DFT (PBEsol) predicts that LaBiAl2O6 (P4/nbm) has a conduction-band effective mass of 0.58 mₑ.